Calculated properties

ErAuIn (P-62m, #189)
functional: r2SCAN
remark: 4f levels left out
theoretical band gap with spin-orbit coupling: 0.00 eV

La12SnGe4S28 (P1, #1)
functional: r2SCAN
theoretical band gap with spin-orbit coupling: 1.80 eV

Pb6Sb2AsI3 (C2/m, #12)
functional: HSE06
theoretical band gap with spin-orbit coupling: 0.00 eV

Zr4SiTe5 (C2/m, #12)
functional: HSE06
theoretical band gap with spin-orbit coupling: 0.00 eV

ordered ScSb0.25As0.75 (Cmmm, #65)
functional: HSE06
theoretical band gap with spin-orbit coupling: 0.00 eV

Hf3N (R-3c, #167)
functional: r2SCAN
theoretical band gap with spin-orbit coupling: 0.00 eV

La4RuSn (C2/c)
functional: r2SCAN
theoretical band gap with spin-orbit coupling: 0.00 eV

LaPd2Bi (P63/mmc, #194)
functional: HSE06
theoretical band gap with spin-orbit coupling: 0.00 eV